Computed values

## ScIn3N4 (space group Pm-3m)
DFT (PBEsol) results
volume: 12.2 Å³ per atom

## Sc4YN5 (space group C2/m, monoclinic)
DFT (PBE) results
volume: 12.2 Å³ per atom

## Al2B3As5 (space group Cm, monoclinic)
PET-MAD-S 1.6+D3(BJ) (machine-learned potential) results
volume: 16.8 Å³ per atom

## CuNiRu2 (space group R-3m, rhombohedral)
DFT (PBE) results
volume: 12.8 Å³ per atom